| crystal | space group | method | remark | hole effective mass mh* harmonically averaged over directions [m_e] |
|---|---|---|---|---|
| Zr2SnGeSi2N8 | Pm | GGA-PBEsol | doubtful | 1.464 |
| TiHfSrBaO6 | F-43m | r²SCAN | doubtful | 1.223 |